When Rh replacing Ga (RhGa) in β-Ga₂O₃ (space group C2/m) (charge-neutral, on the Ga(oct) sublattice) is calculated with DFT (PBEsol), the Rh self-force constant along the softest principal axis is 31.5 eV/Å², the Rh self-force constant in the principal direction of intermediate stiffness is 37.8 eV/Å² and the maximum principal value of the onsite force-constant tensor Φii of the rhodium atom is 39.2 eV/Å².